With r²SCAN0+SOC, we obtain for RbPtO6Cl [P312] (+1% uniaxial strain along [0001], other dimensions held) a calculated electronic band gap of 4.37 eV.

Calculations on Pt2B [Fm-3m] with WC yield a calculated electronic band gap of 0.00 eV.

Calculations on Rh3P2 [P-4m2] with optPBE-vdW yield an average volume per atom of 14.3 Å^3/atom.

Calculations on Sc3N2 [P-3m1] with PET-OMat-S (machine-learned potential) yield a Hill shear modulus of 66.94 GPa, a Hill Young's modulus E_H of 169.0 GPa, a C11 of 276.2 GPa, a C12 of 70.92 GPa, a C13 of 41.34 GPa and a C33 of 219.9 GPa.

Calculations on ordered Mg0.5Cd0.25Zn0.25Se [R3m] with MACE-MPA-0 (machine-learned potential) yield a Hill shear modulus of 30.52 GPa, a Hill Young's modulus E_H of 78.83 GPa, a C11 of 102.8 GPa, a C12 of 46.53 GPa, a C13 of 39.37 GPa and a C33 of 110.4 GPa.

Calculations on ordered LaSn0.25Ge0.75 [Cm] ((010) plane strained biaxially by -3%) with r2SCAN meta-GGA yield a d_max from Sn to its first coordination shell of 2.864 angstrom and a lattice strain perpendicular to the (010) planes of 2.424 %.

Calculations on SnMg4Se5 [Immm] with GGA-PBEsol yield a polycrystalline transverse sound velocity of 2.829 km/s and a Debye temperature from elastic constants of 335.1 K.

With HSE06 hybrid DFT, we obtain for ordered BaZn1.5Cd0.5O3 [C2] (remark: without LO-TO splitting) an ω_max(Γ) of 592 cm⁻¹.

Calculations on VMgLiO4 [Cmcm] with GGA-PBEsol (remark: without LO-TO splitting) yield an ω_max(Γ) of 910 cm⁻¹.

With r²SCAN+D3(BJ)-ATM, we obtain for HfZn2O4 [C2/m] a static ε_r of 15.2.

Calculations on Ti3STe5 [P3m1] (lattice fixed to that of Zr3STe5) with SCAN+rVV10 yield a DOS within ~0.2 eV of E_F of 0.445 states/eV per atom.

Calculations on Ba6MoWO12 [R-3] with evGW0@r²SCAN yield a calculated electronic band gap of 4.46 eV.